* Nb2Ga in I4/mmm: LDA cell volume per atom 16 Å³ per atom
* ScZr2Au3Al3 in Amm2: PBEsol+SOC N(E) within ~0.2 eV of E_F 0.412 states/eV per atom
* CoIrAg14 in Cmmm: PBEsol enthalpy of formation 0.2 eV atom⁻¹
* Ca2Cd4Zn3Ga in P-4m2: r2SCAN ρ_calc 5.975 g/cc, mean distance to the closest neighbouring atom 2.791 angstrom, cell length a 4.296 angstrom, c 11.98 angstrom, Cd-site bond distance averaged over the first neighbor shell 2.723 angstrom
* CsRb3Gd4O8 in R-3m: PBEsol average electron effective mass 0.53 m_0
* C4H4AlI3N2 in P-1: LDA (remark: doubtful) average electron effective mass 4.61 m_0
* Ta2W3 in R-3m: MACE-MPA-0 (machine-learned potential) cell volume per atom 17 Å³ per atom
* CoRu2Au in P4/mmm: r²SCAN-L (remark: doubtful) cell volume per atom 14 Å³ per atom